Simulation summary

compound & case & theory & remark & energy of the substitutional O above the most stable state of O there [eV] & energy of the interstitial O above the most stable state of O there [eV] \\
\hline
O diffusion along the coherent interface of Cu(111) with two sheets of h-BN & 1:1 supercell match, relative rotation 0°, with the strain (0.7% and 0.7%) applied to BN & r2SCAN+rVV10 & the same calculation in r2SCAN missed its lab check; an idealized interface & 1.17 & 0.00 \\
O solute diffusion along the fcc-Au Σ7 (321)/[$\bar{1}$11] symmetric tilt GB & - & DFT (r2SCAN) & this method missed its lab check & 0.14 & 0.00 \\